DFT results

Crystal; Symmetry; Case; Theory; Remark; Result
rock salt scandium monoselenide(001) surface; Fm3̄m, no. 225; 10.9 Å thick layer; GGA-PBE; -; "mean distance to the nearest neighbour 2.710 Å; distance between the film's outermost nuclei 8.925 Å; shortest distance between two atoms 2.667 Å"
hafnium(IV) oxide (HfO₂); P4₂/nmc, no. 137; (100) slab, 3.6 Å thick layer; PW91; doubtful: it includes the strain energy of another functional's geometry; surface energy 0.93 J/m²
ordered Ge₀.₅Sn₀.₅S₀.₅Se₀.₅(112̄0) surface; R3m, no. 160; 4.0 Å thick layer; GGA-PBEsol; -; ionization potential 4.86 eV
HgZn₂SeTe₂; I4̄m2, no. 119; point defect Li_Hg, substitution level 1/5; PET-OMat-S (machine-learned potential); -; substitution energy -1.29 eV